DFT results

CpH adsorbed on Si-terminated TaSi2(10-12)
functional: rev-vdW-DF2
shortest bond from adsorbate C to surface Ta: 2.54 Å
shortest bond from adsorbate C to surface Si: 1.92 Å
longest C-C bond length within the adsorbate: 1.56 Å

hexafluorobutadiene adsorbed on bare cubic TaN(100), distorted, non-dissociative adsorption, θ = 0.65 nm⁻²
functional: r2SCAN+rVV10
remark: the thin slab distorts; the surface is metastable, as it has a lower form; at best metastable, as a reacted form is lower in r2SCAN+rVV10
shortest bond from adsorbate C to surface Ta: 2.27 Å
shortest bond from adsorbate F to surface Ta: 2.45 Å
largest change in C-C bond length on adsorption: 0.200 Å
largest change in C-F bond length on adsorption: 0.158 Å

ZnEt2/Ta(110) adsorption system with no coadsorbates, non-dissociative adsorption, θ = 0.81 nm⁻²
functional: rev-vdW-DF2
remark: at best metastable, as a reacted form is lower in r2SCAN+rVV10
shortest bond from adsorbate C to surface Ta: 2.27 Å